Calculated properties

formula	symmetry	system	method	result
Sn₃SiO₈	#47	under biaxial strain of -2% in the (010) plane	PBE	lattice constant a 3.054 Å; b-axis length 6.640 Å; c 6.569 Å; density ρ 6.383 g/cm^3; nearest-neighbor distance averaged over all atoms 1.953 Å; shortest Si–neighbor distance in the first coordination shell 1.872 Å
Si5Ge2Sn3	R3m	at 3 GPa	PBEsol	lattice constant a 4.021 Å; c 50.10 Å; density ρ 4.557 g/cm^3; nearest-neighbor distance averaged over all atoms 2.429 Å; shortest Ge–neighbor distance in the first coordination shell 2.422 Å; largest Ge–ligand distance in the first coordination shell 2.609 Å
Sn₃SeTe₂	#164	at 2 gigapascals	PBEsol	lattice constant a 4.322 Å; c 10.51 Å; density ρ 6.742 g/cm^3; nearest-neighbor distance averaged over all atoms 3.027 Å; shortest Te–neighbor distance in the first coordination shell 3.095 Å; largest Te–ligand distance in the first coordination shell 3.097 Å
SnGe	#194	-	PBEsol	lattice constant a 3.863 Å; c 7.230 Å; density ρ 6.801 g/cm^3; nearest-neighbor distance averaged over all atoms 2.871 Å
LaAgO₂	#194	at 10 gigapascals	PBE	lattice constant a 3.704 Å; c 12.11 Å; density ρ 6.433 g/cm^3; nearest-neighbor distance averaged over all atoms 2.093 Å; shortest La–neighbor distance in the first coordination shell 2.373 Å; largest La–ligand distance in the first coordination shell 2.373 Å
Na₂CrFeF₆	#12	-	PBE	lattice constant a 10.37 Å; b-axis length 3.211 Å; c 7.497 Å; density ρ 3.565 g/cm^3; nearest-neighbor distance averaged over all atoms 2.125 Å; β (conventional cell) 91.31 deg
AlB₅P₆	#189	-	PBE+D3(BJ)	lattice constant a 5.758 Å; c 6.806 Å; density ρ 2.268 g/cm^3; nearest-neighbor distance averaged over all atoms 1.893 Å
W₃GeSi₅	#42	at 2.5 gigapascals	PBEsol	lattice constant a 4.538 Å; b-axis length 13.61 Å; c 7.850 Å; density ρ 10.47 g/cm^3; nearest-neighbor distance averaged over all atoms 2.586 Å; shortest Ge–neighbor distance in the first coordination shell 2.607 Å